Computed values

compound & symmetry & case & method & remark & result \\
\hline
Ba3SrAu4Sn4 & C2/m & - & PET-MAD-S 1.6 (machine-learned potential) & - & shear modulus (Hill average) 23.38 GPa; Young's modulus (Hill average) 59.83 GPa; highest zone-centre vibration of the computed cell 152.8 cm⁻¹; Poisson's ratio (Hill average) 0.280; longitudinal speed of sound in a polycrystal 3.116 km/s; transverse speed of sound in a polycrystal 1.723 km/s \\
LiYbO$_2$ & - & (001) film, ≈7 Å thick, Yb → Y substitution at the outermost Yb sites & HSE & - & computed band gap 0.00 eV \\
Co$_2$NiAgAl$_4$ & Cmmm & neutral silver-on-aluminum antisite defect, calculated in a cell of 32 atoms & DFT-LDA & - & density of states within about 0.4 eV of the Fermi level 0.477 states/eV per atom \\
CaPtSi (010) surface & P2$_1$/c & 8.6 Å thick film & PET-MAD-S 1.6 (machine-learned potential) & - & surface energy 1.08 J/m2 \\
MgVPd$_{14}$ & P4/mmm & palladium-site copper (site 1 of 5), 1 out of 28 & r²SCAN & - & substitution energy 0.02 eV \\
ordered Mg$_{0.5}$Cd$_{0.5}$B$_2$ & Pmmm & - & r²SCAN & - & density of states within about 0.4 eV of the Fermi level 0.196 states/eV per atom \\
Sc$_2$SnN & P6$_3$/mmc & - & DFT-LDA & - & density of states within about 0.4 eV of the Fermi level 0.345 states/eV per atom \\
cotunnite HfO$_2$ & - & oxygen-site phosphorus (3-fold site), 1 out of 16 & rMS-RPBEl & - & net spin moment of the cell 0.998 μB; largest spin moment on one atom 0.278 μB \\
PtS$_2$ & P6$_3$mc & sheet, layer count 4 & DFT-LDA & doubtful & ionization potential 5.93 eV \\
Ta$_2$RuPt & C2/m & - & BEEF-vdW & doubtful: it includes the strain energy of another functional's geometry & formation energy -0.41 eV/atom \\
ordered AgZnAl$_{0.75}$Ga$_{0.25}$Te$_3$ & P1 & - & GGA-PBEsol & - & formation energy -0.30 eV/atom \\
CaZr$_4$Zn$_5$ & P4/mmm & - & GGA-PBEsol & - & density of states within about 0.2 eV of the Fermi level 0.484 states/eV per atom \\